[HSE06+D3(BJ)] Sb2BiPTe2Se4 (#8) (remark: doubtful: it includes the strain energy of another functional's geometry): energy of mixing ΔE_mix (reference states: SbBiTeSe2 and SbPTeSe2, both in space group Cm) = -7.239 meV per atom